First-principles data

Calculations on Cr on Al's site in RuAl in Pm-3m (rich limits set by the pure elements or spontaneous vacancies, ignoring other compounds) with PBEsol on r²SCAN geometries (remark: not checked against measurements) yield a solution energy of Cr under Ru-rich conditions, relative to bulk Cr of -0.04 eV and a solution energy of Cr under Al-rich conditions, relative to bulk Cr of 1.22 eV. With r²SCAN+rVV10 on rescaled r²SCAN geometries, we obtain for the B_i defect in TaSi2 (tantalum disilicide) in P6_222, No. 180 (B at the most stable site, with 4 Si and 4 Ta neighbors, relative to α-rhombohedral boron) (remark: not checked against measurements) a solution energy E_sol excluding zero-point energy of 1.59 eV. Calculations on the Cd_Ti defect in TiSi (titanium monosilicide) in Pnma, No. 62 with PBEsol on r²SCAN geometries (remark: not checked against measurements) yield a dissolution energy of Cd with elemental bulk Cd and Ti as reference states of 3.80 eV. Calculations on the Re_i defect in Ta4N5 in I4/m, No. 87 with optB86b-vdW on r²SCAN geometries (remark: not checked against measurements) yield a dissolution energy of Re, referenced to bulk Re of 3.40 eV. With RPBE on r²SCAN geometries, we obtain for the Sb_W defect in W (tungsten) in Pm-3n, No. 223 (most favorable crystallographically distinct site) (remark: not checked against measurements) a dissolution energy of Sb, referenced to bulk Sb of 1.99 eV. With PBEsol on r²SCAN geometries, we obtain for the Hf_Si defect in Ti5Si3 (pentatitanium trisilicide) in P6_3/mcm, No. 193 (Δμi ≤ 0 and vacancy E_f ≥ 0 as the only bounds on the rich limits, no limits from other compounds) (remark: not checked against measurements) a solution energy of Hf under Ti-rich conditions, relative to bulk Hf of 1.81 eV and a solution energy of Hf under Si-rich conditions, relative to bulk Hf of 4.05 eV. Calculations on a single interstitial Sb atom in a-TaC (starting positions at the largest voids, after relaxation, mean over sites) with PBEsol on r²SCAN geometries (remark: not checked against measurements; a learned potential made the glass; the glass settled further at some sites) yield an E_sol (ref. bulk Sb) of 1.33 eV. With optB86b-vdW on r²SCAN geometries, we obtain for the Mg_Si defect in Ni3Si (trinickel silicide) in Pm-3m, No. 221 (remark: not checked against measurements) a dissolution energy of Mg with elemental bulk Mg and Si as reference states of 1.53 eV.